Simulation summary

| formula | system | theory | remark | result |
|---|---|---|---|---|
| amorphous Si3N4 with 4.3 NH2 and 4.3 NH per nm² | reaction N-H* + MoO2Cl2 → N-MoO2Cl* + HCl at a full inhibitor layer of pivalic acid (bound by tBuCOOH + NH2* → C5H9O2* + NH3; 3.4 per nm²), less one molecule per cell,, 1.16 nm² cell, gas at 10 Pa | transition-state theory on r2SCAN+rVV10 | not checked against measurements; its edge-sharing tetrahedra may be unusually reactive; one patch of a glass that a learned potential made; the slab has a lower form; with estimated vibrations | base-10 logarithm of the per-site net rate in s⁻¹ at 250 °C, assuming no competing reactions -5.2; base-10 logarithm of the per-site net rate in s⁻¹ at 400 °C, assuming no competing reactions -4.5; base-10 logarithm of the per-site net rate in s⁻¹ at 550 °C, assuming no competing reactions -4.0 |
| clean (100)-oriented TiN surface | reaction Mo(NtBu)2(NMe2)2 → Mo(NtBu)2(NMe2)* + NMe2* (Mo(NtBu)2(NMe2)2 = bis(tert-butylimido)bis(dimethylamido)molybdenum) at a full inhibitor layer of butylphosphonic acid (bound by BuPO3H2 → PC4H10O3* + ½ H2; 5.6 per nm²), less one molecule per cell,, supercell area 1.78 nm², p_gas = 10 Pa | transition-state theory on optB88-vdW//r2SCAN+rVV10 | not checked against measurements; from a constrained structure, not a true saddle; the final products' energy is unknown; with estimated vibrations | base-10 logarithm of the per-site net rate in s⁻¹ at 150 °C, assuming no competing reactions -82.2; base-10 logarithm of the per-site net rate in s⁻¹ at 250 °C, assuming no competing reactions -67.9; base-10 logarithm of the per-site net rate in s⁻¹ at 350 °C, assuming no competing reactions -58.2 |
| methylated amorphous SiO2 with 2.8 × 10¹⁴ Si-CH3/cm² and 1.4 × 10¹⁴ OH/cm² (SiOCH model) | reaction Hthd → thd* + H* (by O-H scission, opening one of the surface's Si-O bonds; Hthd = 2,2,6,6-tetramethyl-3,5-heptanedione (enol)), supercell area 1.45 nm², p_gas = 10 Pa | transition-state theory on rev-vdW-DF2//r2SCAN+rVV10 | this method missed its lab check on sticking probabilities; one patch of a glass that a learned potential made; the product can fall back, so it assumes a further step that takes 1 s; the slab may have a lower form; with estimated vibrations | base-10 logarithm of the per-site net rate in s⁻¹ at 150 °C, assuming no competing reactions -20.6; base-10 logarithm of the per-site net rate in s⁻¹ at 250 °C, assuming no competing reactions -19.7; base-10 logarithm of the per-site net rate in s⁻¹ at 350 °C, assuming no competing reactions -19.2; base-10 logarithm of the per-site net rate in s⁻¹ at 450 °C, assuming no competing reactions -18.7 |
| bare (111) face of copper | reaction HfCl4 → HfCl3* + Cl* at a full inhibitor layer of acetylacetone (enol) (bound by Hacac → C5H7O2* + ½ H2; 2.7 per nm²), supercell area 1.48 nm², p_gas = 10 Pa | transition-state theory on rev-vdW-DF2//r2SCAN+rVV10 | not checked against measurements; the inhibitors move aside, over an unknown barrier; with estimated vibrations | base-10 logarithm of the per-site net rate in s⁻¹ at 150 °C, assuming no competing reactions 4.2; base-10 logarithm of the per-site net rate in s⁻¹ at 250 °C, assuming no competing reactions 4.1; base-10 logarithm of the per-site net rate in s⁻¹ at 350 °C, assuming no competing reactions 4.0 |
| hydroxylated m-ZrO2(-111), bridging OH coverage 4.5 nm⁻² | reaction O-H* + MoOF4 → O-MoF4(OH)*, supercell area 1.33 nm², p_gas = 10 Pa | transition-state theory on r2SCAN+rVV10 | this method missed its lab check on sticking probabilities; includes a rearrangement of the surface; other bonds change too; the product can fall back, so it assumes a further step that takes 1 s; with estimated vibrations | base-10 logarithm of the per-site net rate in s⁻¹ at 150 °C, assuming no competing reactions -4.4; base-10 logarithm of the per-site net rate in s⁻¹ at 250 °C, assuming no competing reactions -2.4; base-10 logarithm of the per-site net rate in s⁻¹ at 350 °C, assuming no competing reactions -2.0; base-10 logarithm of the per-site net rate in s⁻¹ at 450 °C, assuming no competing reactions -1.8 |
| amorphous HfO2 surface with 6.7 OH groups per nm² following the reaction MoOCl4 → MoOCl3* + Cl* | reaction MoOCl3* + H2 → MoHCl3(OH)* (with further changes of bonds), supercell area 1.19 nm², p_gas = 10 Pa | transition-state theory on HSE06-D3(BJ)//r2SCAN+rVV10 | not checked against measurements; one patch of a glass that a learned potential made; other bonds change too; the precursor's own reaction is doubtful; the product can fall back, so it assumes a further step that takes 1 s; the reference surface relaxed to a lower form; with estimated vibrations | base-10 logarithm of the per-site net rate in s⁻¹ at 150 °C, assuming no competing reactions -19.8; base-10 logarithm of the per-site net rate in s⁻¹ at 250 °C, assuming no competing reactions -15.6; base-10 logarithm of the per-site net rate in s⁻¹ at 350 °C, assuming no competing reactions -12.7; base-10 logarithm of the per-site net rate in s⁻¹ at 450 °C, assuming no competing reactions -11.1 |
| a-TiO2 slab with 4.1 surface OH per nm² | reaction O-H* + Ru(tmm)(CO)3 → O-Ru(CO)3(tmm·H)* (Ru(tmm)(CO)3 = tricarbonyl(trimethylenemethane)ruthenium) at a full inhibitor layer of bis(dimethylamino)dimethylsilane (bound by SiMe2(NMe2)2 + H* → SiC4H12N* + C2H7N; 2.0 per nm²), less one molecule per cell,, supercell area 1.46 nm², p_gas = 10 Pa | transition-state theory on ωB97M-V//r2SCAN+rVV10 | not checked against measurements; one patch of a glass that a learned potential made; the product can fall back, so it assumes a further step that takes 1 s; with estimated vibrations | base-10 logarithm of the per-site net rate in s⁻¹ at 150 °C, assuming no competing reactions -8.5; base-10 logarithm of the per-site net rate in s⁻¹ at 250 °C, assuming no competing reactions -7.3; base-10 logarithm of the per-site net rate in s⁻¹ at 350 °C, assuming no competing reactions -8.0 |
| bare Mo(110) | reaction Mo(NtBu)2(NMe2)2 → Mo(NtBu)2(NMe2)* + NMe2* (Mo(NtBu)2(NMe2)2 = bis(tert-butylimido)bis(dimethylamido)molybdenum) at a full inhibitor layer of ethanol (bound by EtOH → C2H5O* + ½ H2; 5.9 per nm²), 1.54 nm² cell, gas at 10 Pa | transition-state theory on optB88-vdW//r2SCAN+rVV10 | not checked against measurements; a product has no bond to the surface, and might desorb; an unconfirmed saddle; its electronic state is in doubt; the inhibitors move aside, over an unknown barrier; with estimated vibrations | base-10 logarithm of the per-site net rate in s⁻¹ at 150 °C, assuming no competing reactions -32.9; base-10 logarithm of the per-site net rate in s⁻¹ at 250 °C, assuming no competing reactions -28.0; base-10 logarithm of the per-site net rate in s⁻¹ at 350 °C, assuming no competing reactions -24.8 |
| a-Al2O3 slab with 7.2 surface OH per nm² | reaction O-H* + HfCp2Cl2 → O-Hf(C5H5)2Cl* + HCl (HfCp2Cl2 = dichlorobis(cyclopentadienyl)hafnium), supercell area 1.11 nm², p_gas = 10 Pa | transition-state theory on rev-vdW-DF2//r2SCAN+rVV10 | this method missed its lab check on sticking probabilities; no saddle was found; one patch of a glass that a learned potential made; the slab has a lower form; with estimated vibrations | base-10 logarithm of the per-site net rate in s⁻¹ at 150 °C, assuming no competing reactions 4.1; base-10 logarithm of the per-site net rate in s⁻¹ at 250 °C, assuming no competing reactions 4.1; base-10 logarithm of the per-site net rate in s⁻¹ at 350 °C, assuming no competing reactions 4.0; base-10 logarithm of the per-site net rate in s⁻¹ at 450 °C, assuming no competing reactions 3.9 |
| amorphous Si2N2O (1.7 NH2/nm², 3.4 OH/nm², 3.4 NH/nm²) | reaction Ru(tmm)(CO)3 → Ru(tmm)(CO)2* + CO (Ru(tmm)(CO)3 = tricarbonyl(trimethylenemethane)ruthenium), supercell area 1.18 nm², p_gas = 10 Pa | transition-state theory on r2SCAN+rVV10 | this method missed its lab check on sticking probabilities; its edge-sharing tetrahedra may be unusually reactive; one patch of a glass that a learned potential made; the slab has a lower form; with estimated vibrations | base-10 logarithm of the per-site net rate in s⁻¹ at 150 °C, assuming no competing reactions -12.1; base-10 logarithm of the per-site net rate in s⁻¹ at 250 °C, assuming no competing reactions -9.8; base-10 logarithm of the per-site net rate in s⁻¹ at 350 °C, assuming no competing reactions -8.2; base-10 logarithm of the per-site net rate in s⁻¹ at 450 °C, assuming no competing reactions -7.0 |
| bare Co(0001) | reaction Hacac → C5H7O2* + H* (by C-H scission; Hacac = acetylacetone (enol)), 0.84 nm² cell, gas at 10 Pa | transition-state theory on rev-vdW-DF2//r2SCAN+rVV10 | this method missed its lab check on sticking probabilities; assumes that the H is carried off | base-10 logarithm of the per-site net rate in s⁻¹ at 150 °C, assuming no competing reactions 4.4; base-10 logarithm of the per-site net rate in s⁻¹ at 250 °C, assuming no competing reactions 4.3; base-10 logarithm of the per-site net rate in s⁻¹ at 350 °C, assuming no competing reactions 3.8; base-10 logarithm of the per-site net rate in s⁻¹ at 450 °C, assuming no competing reactions 3.1 |
| bare (0001) face of ruthenium | reaction SiH3(NiPr2) → SiH2(NiPr2)* + H* (SiH3(NiPr2) = (diisopropylamino)silane) at a full inhibitor layer of butanethiol (bound by BuSH → C4H9S* + ½ H2; 5.7 per nm²), less one molecule per cell,, supercell area 1.57 nm², p_gas = 10 Pa | transition-state theory on r2SCAN+rVV10 | not checked against measurements; from a constrained structure, not a true saddle; other bonds change too; the top may be a constrained point on the way into the layer; with estimated vibrations | base-10 logarithm of the per-site net rate in s⁻¹ at 150 °C, assuming no competing reactions -7.8; base-10 logarithm of the per-site net rate in s⁻¹ at 250 °C, assuming no competing reactions -6.6; base-10 logarithm of the per-site net rate in s⁻¹ at 350 °C, assuming no competing reactions -5.8 |
| OH-covered Cu2O(100) (5.6 bridging OH per nm²), a model for native Cu oxide | reaction Ru(EtCp)(NC4H4) → Ru(NC4H4)* + EtCp* (Ru(EtCp)(NC4H4) = (ethylcyclopentadienyl)(pyrrolyl)ruthenium), supercell area 1.43 nm², p_gas = 10 Pa | transition-state theory on rev-vdW-DF2//r2SCAN+rVV10 | this method missed its lab check on sticking probabilities; the product can fall back, so it assumes a further step that takes 1 s; with estimated vibrations | base-10 logarithm of the per-site net rate in s⁻¹ at 150 °C, assuming no competing reactions -32.3; base-10 logarithm of the per-site net rate in s⁻¹ at 250 °C, assuming no competing reactions -28.3; base-10 logarithm of the per-site net rate in s⁻¹ at 350 °C, assuming no competing reactions -26.1; base-10 logarithm of the per-site net rate in s⁻¹ at 450 °C, assuming no competing reactions -24.5 |
| bare (110) face of tungsten | reaction PC4H11O3* → PC4H10O2* + HO* at a full inhibitor layer of butylphosphonic acid (bound by BuPO3H2 → PC4H10O3* + ½ H2; 5.4 per nm²), 1.48 nm² supercell | transition-state theory on optB88-vdW//r2SCAN+rVV10 | r2SCAN+rVV10 missed its lab check on layers' densities and losses; an unconfirmed saddle; faster ways of decomposing weren't searched; other bonds change too; the initial surface has a lower form; the product can fall back, so it assumes a further step that takes 1 s; the products may lie far above their lowest places; with estimated vibrations | base-10 logarithm of the per-site net rate in s⁻¹ at 150 °C, assuming no competing reactions 0.6; base-10 logarithm of the per-site net rate in s⁻¹ at 250 °C, assuming no competing reactions 0.5; base-10 logarithm of the per-site net rate in s⁻¹ at 350 °C, assuming no competing reactions 0.5; base-10 logarithm of the per-site net rate in s⁻¹ at 450 °C, assuming no competing reactions 0.4 |
| wurtzite CoO(0001) with 5.7 bridging OH per nm² (a model of native cobalt oxide) | reaction O-H* + Ru(EtCp)2 → O-Ru(EtCp)* + EtCpH (Ru(EtCp)2 = bis(ethylcyclopentadienyl)ruthenium) at a full inhibitor layer of aniline (bound by aniline + OH* → C6H6N* + H2O; 3.6 per nm²), supercell area 1.40 nm², p_gas = 10 Pa | transition-state theory on r2SCAN+rVV10 | not checked against measurements; a higher saddle may lie on the way; an unconfirmed saddle; other bonds change too; with estimated vibrations | base-10 logarithm of the per-site net rate in s⁻¹ at 150 °C, assuming no competing reactions -30.3; base-10 logarithm of the per-site net rate in s⁻¹ at 250 °C, assuming no competing reactions -24.7; base-10 logarithm of the per-site net rate in s⁻¹ at 350 °C, assuming no competing reactions -20.9 |
| a-Ta2O5 slab with 4.7 surface OH per nm² | reaction MoO2Br2 → MoO2Br* + Br*, supercell area 1.27 nm², p_gas = 10 Pa | transition-state theory on r2SCAN+rVV10 | this method missed its lab check on sticking probabilities; a higher saddle may lie on the way; includes a surface proton's move; one patch of a glass that a learned potential made; other bonds change too; the product can fall back, so it assumes a further step that takes 1 s; the saddle may be that of another motion; the slab has a lower form; with estimated vibrations | base-10 logarithm of the per-site net rate in s⁻¹ at 150 °C, assuming no competing reactions 4.1; base-10 logarithm of the per-site net rate in s⁻¹ at 250 °C, assuming no competing reactions 3.7; base-10 logarithm of the per-site net rate in s⁻¹ at 350 °C, assuming no competing reactions 1.2; base-10 logarithm of the per-site net rate in s⁻¹ at 450 °C, assuming no competing reactions -0.9 |
| (OH + H)/Si(100)-(2×1) (1 OH and 1 H per dimer, all OH on the same side of the row) | reaction O-H* + MoO2Cl2 → O-MoO2Cl* + HCl at a full inhibitor layer of (dimethylamino)trimethylsilane (bound by SiMe3(NMe2) + H* → SiC3H9* + C2H7N; 3.4 per nm²), less one molecule per cell,, supercell area 1.18 nm², p_gas = 10 Pa | transition-state theory on HSE06-D3(BJ)//r2SCAN+rVV10 | not checked against measurements; an unconfirmed saddle; with estimated vibrations | base-10 logarithm of the per-site net rate in s⁻¹ at 250 °C, assuming no competing reactions -0.5; base-10 logarithm of the per-site net rate in s⁻¹ at 400 °C, assuming no competing reactions -0.6; base-10 logarithm of the per-site net rate in s⁻¹ at 550 °C, assuming no competing reactions -0.7 |
| clean C54-TiSi2(001) | reaction [C2H6N]* + Ru(tmm)(CO)3 → [C2H6N]Ru(tmm)(CO)2* + CO (Ru(tmm)(CO)3 = tricarbonyl(trimethylenemethane)ruthenium) at a full inhibitor layer of bis(dimethylamino)dimethylsilane (bound by SiMe2(NMe2)2 → SiC4H12N* + C2H6N*; 1.3 per nm²), supercell area 1.57 nm², p_gas = 10 Pa | transition-state theory on optB88-vdW//r2SCAN+rVV10 | not checked against measurements; a higher saddle may lie on the way; from a constrained structure, not a true saddle; the constraint may raise the top; the slab has a lower form; the true top may be higher; with estimated vibrations | base-10 logarithm of the per-site net rate in s⁻¹ at 150 °C, assuming no competing reactions -31.1; base-10 logarithm of the per-site net rate in s⁻¹ at 250 °C, assuming no competing reactions -25.6; base-10 logarithm of the per-site net rate in s⁻¹ at 350 °C, assuming no competing reactions -21.8 |